DFT results

At the DFT-r2SCAN level, K2MgV2O7 (P42/mnm) shows a conduction-band density-of-states effective mass of 20 m0, an effective density of states in the conduction band at 300 K of 2.3e+21 cm^-3, an energy of the next conduction band above the lowest one of 0.00 eV, a valence-band hole effective mass of 6.0 m0, a hole DOS effective mass of 5.8 m0 and an effective density of states at the valence band edge at 300 K of 3.5e+20 cm^-3.